{"formula": "Fm-3m CaF2(111) on C2/m ZnV2O6(001)", "xc": "r²SCAN+rVV10", "interface separation energy [J/m²]": 0.724, "minimum interfacial distance [Å]": 2.05, "interface dipole potential step ΔV [eV]": -0.733}
{"formula": "tetragonal CaMoO4(001)/cubic In2O3(100) interface", "xc": "r²SCAN+rVV10", "interface separation energy [J/m²]": 1.17, "minimum interfacial distance [Å]": 2.22, "interface dipole potential step ΔV [eV]": -0.654}
{"formula": "cubic Mg2GeO4(111)/orthorhombic ScAlN2(100) [wurtzite (11-20)] interface", "xc": "r²SCAN+rVV10", "interface separation energy [J/m²]": 2.92, "minimum interfacial distance [Å]": 1.76, "interface dipole potential step ΔV [eV]": 0.883}
{"formula": "cubic ZnSe(110)/monoclinic BiScO3(010) interface", "xc": "r²SCAN+rVV10", "interface separation energy [J/m²]": 0.627, "minimum interfacial distance [Å]": 1.91, "interface dipole potential step ΔV [eV]": 0.929}
{"formula": "hexagonal BeO(10-10)/rhombohedral RbYS2(10-14) interface", "xc": "r²SCAN+rVV10", "interface separation energy [J/m²]": 1.04, "minimum interfacial distance [Å]": 2.28, "interface dipole potential step ΔV [eV]": 0.738}
{"formula": "P42/mnm TiO2(110) on P42/nmc ZrO2(100)", "xc": "r²SCAN+rVV10", "interface separation energy [J/m²]": 1.29, "minimum interfacial distance [Å]": 1.74, "interface dipole potential step ΔV [eV]": 1.62}
{"formula": "I-42d SiO2(001) on Pca21 ZrO2(100), fit 3", "xc": "r²SCAN+rVV10", "interface separation energy [J/m²]": 3.11, "minimum interfacial distance [Å]": 1.64, "interface dipole potential step ΔV [eV]": 0.974}
{"formula": "cubic SrS(100)/cubic NbRuSb(110) interface, lattice match 2", "xc": "r²SCAN+rVV10", "interface separation energy [J/m²]": 0.922, "minimum interfacial distance [Å]": 2.66, "interface dipole potential step ΔV [eV]": -1.52}
{"formula": "monoclinic ZrTe3(10-1)/hexagonal MoTe2(0001) interface", "xc": "r²SCAN+rVV10", "remark": "this method failed a lab check: work of separation", "interface separation energy [J/m²]": 0.320}
{"formula": "6H SiC(10-10) on Pmc21 AlGaN2(010) [wurtzite (10-10)]", "xc": "r²SCAN+rVV10", "interface separation energy [J/m²]": 4.20, "minimum interfacial distance [Å]": 1.75, "interface dipole potential step ΔV [eV]": 1.33}
{"formula": "hexagonal YSF(10-10)/cubic SiGe(110) interface", "xc": "r²SCAN+rVV10", "interface separation energy [J/m²]": 0.988, "minimum interfacial distance [Å]": 2.18, "interface dipole potential step ΔV [eV]": -0.309}
{"formula": "cubic Au(100)/tetragonal BiOBr(001) interface", "xc": "r²SCAN+rVV10", "remark": "this method failed a lab check: work of separation", "interface separation energy [J/m²]": 0.422}